| Formula | Case | Functional | Remark | Log10 of the reaction probability per collision from the gas (300 °C, if the layer doesn't block it) |
|---|---|---|---|---|
| the reaction Rh(EtCp)(cod)* → Rh(EtCp)* + cod* on Rh(111) precovered with 1.3 (EtCp) per nm² | 1.57 nm² cell, cod: 1,5-cyclooctadiene | harmonic transition-state theory on RPBE//rev-vdW-DF2 | any barrier to entering the layer is left out; DFT didn't follow the whole path; may be too fast, as any rise to the separated fragments isn't counted | -26.2 |
| (CH3)2NNH2* → CH3N(CH2)NH2* + H* step on the (0001) facet of Ru precovered with 0.6 p-cymene per nm² | 1.59 nm² cell, cymene: p-cymene | harmonic transition-state theory on optB88-vdW//rev-vdW-DF2 | the same calculation in rev-vdW-DF2 missed its lab check on clean surfaces' barriers; any barrier to entering the layer is left out; may be too fast, as any rise to the separated fragments isn't counted | 0.0 |
| the reaction Mo((CH3)3CN)2Cl2* → Mo(CH3C(CH2)(CH3)N)((CH3)3CN)Cl2* + H* on Mo(110) precovered with 11.4 O per nm² | 1.75 nm² cell | harmonic transition-state theory on rev-vdW-DF2 | this method missed its lab check on clean surfaces' barriers; the layer has a lower arrangement that the search missed; the barrier may be too high, as the path starts above the reactants' lowest state; the layer rearranges into a higher form than its reference, and a lower one may exist; may be too fast, as any rise to the separated fragments isn't counted | -5.3 |